First-principles data

Formula	Symmetry	Case	Method	Calculated E_g (direct) [eV]
K3 Se1 Ta1 Te3	R3m	uniaxially strained by +1% along [0001]	revM11	6.270